Computed values

formula; case; method; remark; result
amorphous phase of In-Ga-Zn-O with 5:1:3 cation stoichiometry; "H atom (neighbours Zn at 1.79 Å (which has 4 O), In at 1.96 Å (5 O); nearest O at 2.33 and 2.41 Å) with the most spin in its sphere at interstitial H (charge 0; as H on metal; nearest metals Zn at 1.8 Å, In at 2.0 Å, In at 2.7 Å, Zn at 2.9 Å and Zn at 3.6 Å)"; HSE06 on r²SCAN geometries; "a learned potential made the glass; the structure isn't a minimum in HSE06; this form is never the stable one in HSE06"; s-orbital spin population in the atom's PAW sphere 0.215 electrons
monolayer CuInP₂S₆ in the CuInP₂S₆-type structure; ε_xx = ε_yy = -2%, relaxed from a polar configuration, dipole along +z; r²SCAN; not checked against measurements; "VBM relative to the vacuum level above -5.875 eV; vacuum-aligned CBM (top-side vacuum reference) -3.667 eV"
an O vacancy in a stack of monoclinic HfO2(010) between TiN(001) electrodes with 3.7 more O per nm²; 2.0 Å from the electrode's outer plane at interface 1, at a site bonded to 2 Hf + 1 Ti, 9.4×10¹³ per cm²; HSE; "one site in one model; only metastable here"; Bader electron transfer from the defect to the electrode 0.99
CH₃CHCHC on Al/Rh-terminated RhAl(110); -; r²SCAN+rVV10//rev-vdW-DF2; the same calculation in rev-vdW-DF2 missed its lab check; formation energy relative to CH₄(g) and H₂(g) 4.66 eV
polar orthorhombic (Pca21) HfO₂ with Ba on 3.12% of the cation sites and compensating vacancies on 1.56% of the O sites; coherently strained (111) film, +3% biaxial, disorder represented by one Hf₃₁BaO₆₃ quasirandom cell, single ferroelectric domain, 1-axis long, 3-axis parallel to the fluorite-referenced polarization; r²SCAN+rVV10; "not checked against measurements; functionals disagree widely"; effective d33 of a film clamped by its substrate, along the film normal -1.64 pm/V
gas-phase reaction WCp2H2 + NH3 → WCp2H(NH2) + H2; -; PBE0-D3(BJ); "not checked against measurements; the barrier from the reactants' complex may be much higher"; "enthalpy of activation at 298 K (one step, relative to separated reactants) 242.9 kJ/mol; entropy change from separated reactants to the transition state of one step (298 K, 1 bar) -140 J/(mol K)"
the gas-phase ligand exchange MoCl5 + SiH(CH3)3 → MoHCl4 + SiCl(CH3)3; -; transition-state theory with Eckart tunneling on r²SCAN-D4//ωB97X-D3(BJ); not checked against measurements; "decadic logarithm of the reaction rate constant in cm³ per molecule per second at 100 °C in the high-pressure limit -18.2; decadic logarithm of the reaction rate constant in cm³ per molecule per second at 200 °C in the high-pressure limit -17.6; decadic logarithm of the reaction rate constant in cm³ per molecule per second at 300 °C in the high-pressure limit -17.1; decadic logarithm of the reaction rate constant in cm³ per molecule per second at 400 °C in the high-pressure limit -16.8"
amorphous phase of In-Ga-Zn-O with 1:3:6 cation stoichiometry; "Ga atom (neighbours O at 1.78, 1.80 and 1.85 Å; H at 1.78 Å; nearest metal Zn at 3.04 Å; 1.78 Å from the defect) at an O vacancy holding one H (charge -1; as H on metal; the missing O was bonded to 1 Ga and 3 Zn; nearest metals Ga at 1.8 Å, Zn at 1.9 Å, Zn at 2.2 Å, Zn at 2.6 Å and Zn at 3.3 Å)"; r²SCAN; "not checked against measurements; a learned potential made the glass; metals trap two of the electrons, and in HSE06 such forms are almost never as stable as charge +1; without the cell's charged background, about 0.2 eV higher per unit of positive charge; with the core hole its sign may differ"; "initial-state Ga 1s core-level shift (CLS) from the mean Ga binding energy in the defect-free film 0.70 eV; initial-state Ga 1s core-level binding energy shift relative to the same atom in the defect-free structure 0.81 eV"